Q: What does MACE-MPA-0 (machine-learned potential) give for YRh₂Al₂ (space group I4/mmm) (on the lattice of YCo2Al2)?
A: The stiffness matrix element C44 is 37.12 GPa, the ν_H is 0.421, the longitudinal wave speed c_L in a polycrystal is 5.900 km/s, the transverse acoustic velocity v_T in polycrystalline form is 2.184 km/s and the Debye temperature from elastic constants is 292.3 K.

Task: estimate the PBEsol+DMFT result for RbCrSe2 (space group C2/c).
Answer: highest long-lived on-site d-electron moment in the paramagnetic (PM) phase 2.915 μB and largest instantaneous d-shell magnetic moment 3.264 μB

Q: What does SCAN+rVV10 give for Sr₂CdH₆ (space group I4/mmm)?
A: The electron band mass is 0.45 m_e.

Q: What does HISS give for Ni3Co (space group P63/mmc) (+2.4% biaxial strain in the (0001) plane, other dimensions held) (remark: doubtful: the run may have ended in a false, metastable or unconverged electronic or spin state)?
A: The density of electronic states g(E) within roughly 0.2 eV on either side of the Fermi level is 0.273 states/eV per atom, the spin polarization near the Fermi level is -10.52 % and the maximum local spin moment is 2.114 μB.
As measured, unstrained Ni3Co (Fm-3m) has an ordered moment of 1.9 μB (for Co, neutron diffraction).

Task: estimate the HLE17 result for UMn2Ge2 (space group I4/mmm) (remark: doubtful).
Answer: density of electronic states g(E) within roughly 0.2 eV on either side of the Fermi level 0.948 states/eV per atom, spin polarization near the Fermi level -34.70 % and maximum local spin moment 3.555 μB

Q: What does WC give for Tl₂PdF₃Cl (space group Amm2)?
A: The lowest optical phonon frequency at Γ (imaginary shown as negative) is 32.64 cm^-1.

Task: estimate the PET-OMat-S (machine-learned potential) result for Sc2PdAu (space group P4/mmm) (remark: without LO-TO splitting).
Answer: maximum zone-center phonon frequency (no LO-TO splitting) 248 cm^-1

Task: estimate the DFT (r2SCAN) result for CaFe₂C₂ (space group I4/mmm) (at 2 GPa).
Answer: a-axis lattice constant 3.453 Å, unit-cell parameter c 9.719 Å, density 5.038 g/cm^3, mean nearest-neighbor separation 2.105 Å, minimum first-shell distance around Ca 2.946 Å and maximum distance from Ca to its first-shell neighbors 3.453 Å